DFT (LDA) run on orthorhombic InAl₂NAs₂ [Imm2, orthorhombic], -2.25% (100) biaxial strain finished: ΔE vs. the undeformed cell = 11.54 meV/atom, mean biaxial stress (tension positive) = -4.237 GPa
DFT-HSE06 run on hexagonal HfTi₂ [P6̄m2, hexagonal] finished: E_f = 0.11 eV per atom
DFT-r2SCAN run on orthorhombic Na₂Cu₂SSe [Amm2, orthorhombic] finished: lowest optical-branch frequency at the BZ center (negative for an imaginary mode) = 19.43 cm^-1, ε∞ (isotropic average) = 5.611, n∞ (orientational average) = 2.369
GW (G0W0@r2SCAN) run on LiSbTe2 [R-3m] finished: calculated minimum direct band gap = 1.281 eV